Calculated properties

Ta4W3Ir (Pmmm, No. 47), Nb dopant on a Ta site (next to 2 Ir and 6 W), site fraction 1/16 / HSE06 / density of states within about 0.4 eV of the Fermi level: 0.409 states/eV per atom
PdSnSe4 (C2/m, No. 12), nanosheet, 2L / LDA / electron affinity: 5.24 eV
(010) V4Cr3 surface (Cm, No. 8), slab thickness = 5.8 Å / r2SCAN / density of states within about 0.2 eV of the Fermi level: 1.347 states/eV per atom
AgAuSn2Sb2 (Pca21, No. 29) / optPBE-vdW (remark: doubtful: it includes the strain energy of another functional's geometry) / energy of formation: 0.04 eV/atom
Ta6WMo (I4/mmm), neutral Mo vacancy, 32-atom cell, from the pure elements / r2SCAN+SOC (remark: doubtful: it includes the strain energy of another functional's geometry) / defect formation energy: 3.28 eV
Cd2OSe (Cmc21) / r2SCAN / lattice constant a: 3.767 Å / lattice constant b: 13.79 Å / lattice constant c: 6.261 Å / density: 6.529 g/cm³ / mean distance to the nearest neighbour: 2.311 Å / shortest distance between two atoms: 2.150 Å
MgHfZn, (100) film, about 8 Å thick, with In for the outermost Mg / r2SCAN / work function: 4.10 eV
(100) Pb3Sn2Se5 surface (Immm, No. 71), slab thickness = 8.5 Å / r2SCAN / electron affinity: 3.48 eV
HfRuSi (Pnma, No. 62) / BLYP (remark: doubtful: it includes the strain energy of another functional's geometry) / energy of formation: -0.71 eV/atom
(110) TaNb9 surface (P4/mmm, No. 123), slab thickness = 6.9 Å / r2SCAN (remark: doubtful) / density of states within about 0.2 eV of the Fermi level: 1.327 states/eV per atom
In3Se4 (P-43m, No. 215) / SevenNet-l3i5 (machine-learned potential) / bulk modulus: 19 GPa
MgLaSn (P63/mmc, No. 194), Bi dopant on a Sn site, site fraction 1/12 / r2SCAN / lattice constant a: 4.828 Å / lattice constant c: 17.10 Å / mean distance from the doped site to its 3 nearest neighbours: 2.903 Å / change in volume per atom: 0.322 %